{"compound": "monoclinic SbSeO", "space_group": "C2", "method": "rVV10", "min. optical phonon freq. at Γ (imag. as negative) [1/cm]": 59.36}
{"compound": "monoclinic AsSeCl", "space_group": "C2/m", "method": "PET-OMat-S+D3(BJ) (machine-learned potential)", "min. optical phonon freq. at Γ (imag. as negative) [1/cm]": 63.60}
{"compound": "monoclinic Ti2Nb2In", "space_group": "C2/m", "method": "PET-OMAD-S (machine-learned potential)", "min. optical phonon freq. at Γ (imag. as negative) [1/cm]": 34.78}
{"compound": "Pd4Ni2Ge2Si", "space_group": "Amm2", "method": "PBEsol", "min. optical phonon freq. at Γ (imag. as negative) [1/cm]": 85.09}
{"compound": "monoclinic BaCaCuO3", "space_group": "C2/m", "method": "PBEsol", "min. optical phonon freq. at Γ (imag. as negative) [1/cm]": 82.65}
{"compound": "ScIrO4", "space_group": "P21/c", "method": "PBEsol", "min. optical phonon freq. at Γ (imag. as negative) [1/cm]": 88.48}
{"compound": "orthorhombic Sc6Ru5Ge", "space_group": "Immm", "method": "PBEsol", "min. optical phonon freq. at Γ (imag. as negative) [1/cm]": 88.35}
{"compound": "tetragonal RuZn4", "space_group": "I4/m", "method": "MACE-MPA-0 (machine-learned potential)", "min. optical phonon freq. at Γ (imag. as negative) [1/cm]": 95.83}
{"compound": "rhombohedral Sn3TeSe8", "space_group": "R-3m", "method": "rVV10", "min. optical phonon freq. at Γ (imag. as negative) [1/cm]": 46.00}
{"compound": "trigonal GaAl2N2P", "space_group": "P3m1", "method": "PET-OMAD-S (machine-learned potential)", "min. optical phonon freq. at Γ (imag. as negative) [1/cm]": 123.1}
{"compound": "Au2CuSn3", "space_group": "P6322", "method": "PBEsol", "min. optical phonon freq. at Γ (imag. as negative) [1/cm]": 31.05}
{"compound": "tetragonal V4AgS8", "space_group": "I-4m2", "method": "PBEsol", "min. optical phonon freq. at Γ (imag. as negative) [1/cm]": 85.91}
{"compound": "Fe6SiGe2", "space_group": "P-62m", "method": "r2SCAN", "min. optical phonon freq. at Γ (imag. as negative) [1/cm]": 72.67}
{"compound": "monoclinic YNiZn3", "space_group": "P2_1/m", "method": "PBEsol", "min. optical phonon freq. at Γ (imag. as negative) [1/cm]": 58.06}
{"compound": "rhombohedral TiVC", "space_group": "R3m", "method": "PET-OMAD-S (machine-learned potential)", "min. optical phonon freq. at Γ (imag. as negative) [1/cm]": 271.8}
{"compound": "Pb3S2I2", "space_group": "C2/m", "method": "PBEsol", "min. optical phonon freq. at Γ (imag. as negative) [1/cm]": 35.52}